DFT results

Formula & Space group & Theory & Result \\
\hline
monoclinic LaScO$_3$ & No. 11 & r2SCAN & elastic-constant Debye temperature T$_D$ 414.6 K \\
orthorhombic Ti$_2$AlSiGe & No. 44 & PBEsol & mean atomic volume 15 Å³ per atom \\